Simulation summary

When LuOs2Si2 (I4/mmm) is calculated with DFT-PBEsol, the density of states within about 0.4 eV of the Fermi level is 0.564 states/eV per atom, the shear modulus (Hill average) is 84.68 GPa, the Young's modulus (Hill average) is 221.6 GPa, the elastic constant C11 is 298.8 GPa, the elastic constant C12 is 121.1 GPa and the elastic constant C13 is 150.9 GPa.
We ran PBE0 on orthorhombic Mg2ZnCdHf2O8 (Imm2) and found that its volume is 12.3 Å³ per atom.
When monoclinic Sc2Se2O6ClF (Pm) is calculated with SevenNet-l3i5 (machine-learned potential), the volume is 17.4 Å³ per atom.
When RbKAgAs (P21/m) is calculated with r2SCAN+D3(BJ)-ATM, the energy of formation is -0.49 eV per atom.
We ran MACE-MPA-0 (machine-learned potential) on Ag5Cu4 (I4/mmm) and found that its volume is 15.5 Å³ per atom.
We ran SCAN on Cd2Zn2STe3 (P3m1) and found that its hole mass (harmonic mean over directions) is 0.222 m_e.
When cubic KRbTe (F-43m) is calculated with PET-OMAD-S (machine-learned potential), the lowest optical phonon at the zone centre (negative if imaginary) is 84.72 cm⁻¹.
We ran DFT-r2SCAN on Ni3Sn-type Ti3In and found that its resistivity from phonons at 300 K (in the basal plane) is 97.87 μΩ cm, its resistivity from phonons at 300 K (along c) is 42.33 μΩ cm, its electron-phonon coupling constant λ is 0.298 and its electrons' mean free path at 300 K is 4.306 nm.
We ran MACE-MPA-0 (machine-learned potential) on orthorhombic V2MoO8 (Cmm2) (-2.25% [010] uniaxial strain, lateral dimensions fixed) and found that its energy relative to the unstrained cell is 5.315 meV/atom and its uniaxial stress, positive in tension is -5.363 GPa.
When tetragonal TlSb2O4Br (P4/mmm) is calculated with DFT-r2SCAN, the volume is 16.4 Å³ per atom.
We ran rVV10 on monoclinic TaPt2Se4Te2 (C2/m) (remark: without LO-TO splitting) and found that its top optical phonon is 189 cm⁻¹.
When Ag5Al (P4/mmm) (at 3 GPa) is calculated with DFT-HSE06 (remark: without LO-TO splitting), the top optical phonon is 246 cm⁻¹.